{"formula": "rhombohedral Co3NiSi4", "sg": "R3", "xc": "RPBE", "density of electronic states g(E) within roughly 0.4 eV on either side of the Fermi level [states/eV per atom]": 0.352}
{"formula": "trigonal SSeTi", "sg": "P-3m1", "xc": "LDA", "density of electronic states g(E) within roughly 0.4 eV on either side of the Fermi level [states/eV per atom]": 0.307}
{"formula": "trigonal Ge5SiSn2", "sg": "P3m1", "case": "P substitutional on Ge (site 1 of 5), 20% P-doped", "xc": "GGA-PBEsol", "density of electronic states g(E) within roughly 0.4 eV on either side of the Fermi level [states/eV per atom]": 0.343}
{"formula": "rhombohedral AsBiSiZn", "sg": "R3m", "case": "Sn substitutional on As, 1 of 7 replaced", "xc": "GGA-PBEsol", "density of electronic states g(E) within roughly 0.4 eV on either side of the Fermi level [states/eV per atom]": 0.167}